DFT results

N-terminated rock-salt TaN(111) / C54 TiSi2(001) junction, named from the bottom of the stack upward, surface meshes matched 7:3, strained up to 0.3% to fit, 18° angle between close-packed rows of adjacent crystals, a and c taken as the shortest and longest axes
functional: r2SCAN
remark: this method missed its lab check; an idealized interface; a layer is distorted or partly rebuilt; counted to the lower form of the bare face
work of adhesion Wad of the TaN (lower)/TiSi2 (upper) interface: 1.51 J/m^2